Within PW91, WC-type NbN is found to have a density of states within about 0.2 eV of the Fermi level of 0.117 states/eV per atom.

Within r²SCAN+rVV10, Ga2Te3 [#166] is found to have a density of states within about 0.2 eV of the Fermi level of 0.270 states/eV per atom.